Simulation summary

- HfPtS<sub>4</sub>, sheet, +0.5% in-plane biaxial strain: HSE03 electron affinity χ 4.94 eV
- gallium(II) sulfide, sheet, uniaxial strain of +0.5% in the sheet plane, transverse to the shortest primitive vector: RPBE electron affinity χ 3.71 eV
- gallium(II) selenide, sheet, +2% in-plane biaxial strain: DFT (PBEsol) electron affinity χ 4.11 eV
- ZrTiSnSe6, sheet: hybrid DFT (HSE06) electron affinity χ 5.23 eV